r2SCAN+rVV10 predicts that BaNiF6 in R-3m has a ΔH_f of -2.8 eV/atom.

r2SCAN+SOC predicts that HfPt3Zr4N2 in Fmmm has a ΔH_f of -0.5 eV/atom.

SG4 predicts that Ta2Pb in Cmcm has a ΔH_f of 0.3 eV/atom.

DFT (PBEsol) predicts that KRbNaBiF6 in F-43m has a ΔH_f of -2.6 eV/atom.

r2SCAN meta-GGA predicts that Lu2Sc2S3O4 in Amm2 has a ΔH_f of -3.1 eV/atom.

DFT-LDA gives ordered W0.5Mo0.5Pt2 in P4/mmm a ΔH_f of -0.3 eV/atom.

r2SCAN meta-GGA gives Ir2Cu5 in C2/m a ΔH_f of 0.1 eV/atom.

r2SCAN meta-GGA predicts that CsRhS2 in Immm has a ΔH_f of -0.8 eV/atom.

r2SCAN meta-GGA predicts that YRu2Cu2C in P4/mmm has a ΔH_f of -0.1 eV/atom.

DFT (PBEsol) gives RuPdGa2 in Fm-3m a ΔH_f of -0.5 eV/atom.

optB88-vdW gives Pt2CuAl in P4/mmm a ΔH_f of -0.7 eV/atom.

MACE-MPA-0 (machine-learned potential) predicts that CaRuO4 in I41/a has a ΔH_f of -1.8 eV/atom.

SG4 gives KRbAl2S4 in Pm a ΔH_f of -1.2 eV/atom.

mBEEF gives RuPdNi2Si8 in P4/mmm a ΔH_f of -0.3 eV/atom.

DFT (PBEsol) gives ordered Mg0.5Cd0.5SiS3 in R3 a ΔH_f of -0.7 eV/atom.

r2SCAN meta-GGA predicts that NaGaAsH in P3m1 has a ΔH_f of -0.4 eV/atom.

HSE06 hybrid DFT gives Cs2AgF5 in P4/mmm a ΔH_f of -2.0 eV/atom.

DFT-LDA gives Hf3Nb5Ru4 in I4/mmm (remark: doubtful: it includes the strain energy of another functional's geometry) a ΔH_f of -0.2 eV/atom.

DFT (PBEsol) gives Ca3W2N6 in I4/mmm a ΔH_f of -1.0 eV/atom.

DFT (PBEsol) gives MgLa2 in I4/mmm a ΔH_f of 0.0 eV/atom.

PBEsol+SOC gives Mo2Sn3Pb in Fmm2 (remark: doubtful: it includes the strain energy of another functional's geometry) a ΔH_f of 0.1 eV/atom.

WC predicts that ordered Mg0.4Zn0.6Te in I-4m2 has a ΔH_f of -0.5 eV/atom.

vdW-DF-C09 predicts that MgYAg2Si2 in P-3m1 (remark: doubtful: it includes the strain energy of another functional's geometry) has a ΔH_f of -0.4 eV/atom.

rev-vdW-DF2 predicts that Rh2CuSi in P4/mmm (remark: doubtful: it includes the strain energy of another functional's geometry) has a ΔH_f of -0.4 eV/atom.

r2SCAN meta-GGA gives Mg3Y2Zr in P4/mmm a ΔH_f of 0.0 eV/atom.

r2SCAN+D3(BJ) gives BiIn2ScTe6 in Cm a ΔH_f of -0.6 eV/atom.

DFT-LDA predicts that Hf2SnAs3 in P-4m2 (remark: doubtful: it includes the strain energy of another functional's geometry) has a ΔH_f of -0.7 eV/atom.

DFT (PBEsol) gives Ca3MnCuO5 in Imm2 a ΔH_f of -2.3 eV/atom.

DFT (PBEsol) gives YRhNi in Imma a ΔH_f of -0.6 eV/atom.

HSE06 hybrid DFT predicts that ScPd2Cu in P4/mmm has a ΔH_f of -0.8 eV/atom.

DFT (PBEsol) predicts that Sc2InSe in R3m has a ΔH_f of -1.0 eV/atom.

r2SCAN meta-GGA gives MoPt2 in I4/mmm a ΔH_f of -0.2 eV/atom.